| Formula | Symmetry | Theory | Shear modulus μ [GPa] | Tensile modulus [GPa] | Poisson ratio (ν) | ρ_calc [g/cm³] | Modulus of hydrostatic compression [GPa] | Elastic anisotropy (universal index) |
|---|---|---|---|---|---|---|---|---|
| orthorhombic Al₆Ir₅Fe | Cmmm, #65 | r²SCAN | 146 | 365 | 0.25 | 12.5 | 244 | 0.00 |
| Ti2Si3 | Fmmm | r²SCAN | 103 | 247 | 0.20 | 4.08 | 136 | 0.24 |